crystal; functional; compression modulus [GPa]
tetradymite-type Bi2Se2Te; GFN1-xTB (tight binding); 38